DFT results

## the reaction Ru(PhEt)(chd)* → Ru(chd)* + PhEt* on Ru(0001) precovered with 5.0 O per nm², 1.59 nm² cell, PhEt: ethylbenzene, chd: 1,3-cyclohexadiene
harmonic transition-state theory on r2SCAN+rVV10//rev-vdW-DF2 results
remark: the same calculation in rev-vdW-DF2 missed its lab check on clean surfaces' barriers; any barrier to entering the layer is left out; DFT didn't follow the whole path; the saddle is mainly another motion than the bond's breaking; may be too fast, as any rise to the separated fragments isn't counted
decadic logarithm of the reactive sticking coefficient at 300 °C in the absence of blocking by the layer: 0.0